Simulation summary

According to r2SCAN meta-GGA, Sr$_{2}$Ni$_{3}$P$_{3}$ (Immm) has a Re ε$_{r}$ at 633 nm wavelength of 1.1 and a dielectric loss factor ε″ at 633 nm wavelength of 13. According to r2SCAN meta-GGA, HfNb$_{2}$Mo$_{8}$ (C2/m) has a Re ε$_{r}$ at 633 nm wavelength of -1.9 and a dielectric loss factor ε″ at 633 nm wavelength of 28. At the r2SCAN meta-GGA level, NiAu$_{5}$In$_{4}$ (C2/m) shows a Re ε$_{r}$ at 633 nm wavelength of -13 and a dielectric loss factor ε″ at 633 nm wavelength of 17. At the r2SCAN meta-GGA level, Hf2C (Pnma) shows a Re ε$_{r}$ at 633 nm wavelength of 1.2 and a dielectric loss factor ε″ at 633 nm wavelength of 11. According to r2SCAN meta-GGA, Hf$_{4}$RuIr$_{3}$ (I4/mmm) has a Re ε$_{r}$ at 633 nm wavelength of 1.1 and a dielectric loss factor ε″ at 633 nm wavelength of 16. At the r2SCAN meta-GGA level, Ni3Cu2Si2 (R-3m) shows a Re ε$_{r}$ at 633 nm wavelength of -1.8 and a dielectric loss factor ε″ at 633 nm wavelength of 13. According to r2SCAN meta-GGA, LiAu$_{2}$Zn$_{2}$ (C2/m) has a Re ε$_{r}$ at 633 nm wavelength of -16 and a dielectric loss factor ε″ at 633 nm wavelength of 14. According to r2SCAN meta-GGA, La$_{2}$PdAu (Amm2) has a Re ε$_{r}$ at 633 nm wavelength of -2.7 and a dielectric loss factor ε″ at 633 nm wavelength of 12. According to r2SCAN meta-GGA, Mg$_{2}$NiPdGa$_{4}$ (Amm2) has a Re ε$_{r}$ at 633 nm wavelength of -4.0 and a dielectric loss factor ε″ at 633 nm wavelength of 14. At the r2SCAN meta-GGA level, La$_{2}$Ag$_{3}$Al$_{4}$Sn (P-4m2) shows a Re ε$_{r}$ at 633 nm wavelength of -3.0 and a dielectric loss factor ε″ at 633 nm wavelength of 23. According to r2SCAN meta-GGA, LaHfPd2 (R-3m) has a Re ε$_{r}$ at 633 nm wavelength of -4.4 and a dielectric loss factor ε″ at 633 nm wavelength of 18. At the r2SCAN+rVV10 level, Ba2NiPd (R3m) shows a Re ε$_{r}$ at 633 nm wavelength of 1.7 and a dielectric loss factor ε″ at 633 nm wavelength of 13. At the r2SCAN meta-GGA level, Ca$_{6}$Au$_{5}$Zn (Immm) shows a Re ε$_{r}$ at 633 nm wavelength of -6.2 and a dielectric loss factor ε″ at 633 nm wavelength of 3.6. According to r2SCAN meta-GGA, Sc$_{2}$Zn$_{7}$ (Cmcm) has a Re ε$_{r}$ at 633 nm wavelength of -5.3 and a dielectric loss factor ε″ at 633 nm wavelength of 26. According to r2SCAN meta-GGA, ZrZn$_{2}$Ga (P4/mmm) has a Re ε$_{r}$ at 633 nm wavelength of 7.9 and a dielectric loss factor ε″ at 633 nm wavelength of 13. According to r2SCAN meta-GGA, PaPdP$_{2}$ (I4/mmm) has a Re ε$_{r}$ at 633 nm wavelength of 4.0 and a dielectric loss factor ε″ at 633 nm wavelength of 26. At the r2SCAN meta-GGA level, YScGaAl (F-43m) shows a Re ε$_{r}$ at 633 nm wavelength of -0.39 and a dielectric loss factor ε″ at 633 nm wavelength of 28. At the r2SCAN meta-GGA level, Mg2RhGa3 (C2/c) shows a Re ε$_{r}$ at 633 nm wavelength of 2.7 and a dielectric loss factor ε″ at 633 nm wavelength of 30. According to r2SCAN meta-GGA, LaMg2Cu2Sn2 (R-3m) has a Re ε$_{r}$ at 633 nm wavelength of 6.6 and a dielectric loss factor ε″ at 633 nm wavelength of 12. According to r2SCAN meta-GGA, Sc$_{4}$Rh$_{7}$Sb$_{6}$ (Im-3m) has a Re ε$_{r}$ at 633 nm wavelength of 0.16 and a dielectric loss factor ε″ at 633 nm wavelength of 19. According to r2SCAN meta-GGA, Y$_{2}$MgGeC (P4/mmm) has a Re ε$_{r}$ at 633 nm wavelength of 12 and a dielectric loss factor ε″ at 633 nm wavelength of 17. According to r2SCAN meta-GGA, LaYAgIn (F-43m) has a Re ε$_{r}$ at 633 nm wavelength of 1.0 and a dielectric loss factor ε″ at 633 nm wavelength of 16. At the r2SCAN meta-GGA level, Ni$_{2}$RhPt (I4/mmm) shows a Re ε$_{r}$ at 633 nm wavelength of -19 and a dielectric loss factor ε″ at 633 nm wavelength of 27. According to r2SCAN+rVV10, RbEuS$_{2}$ (R-3m) has a Re ε$_{r}$ at 633 nm wavelength of 3.9 and a dielectric loss factor ε″ at 633 nm wavelength of 1.8.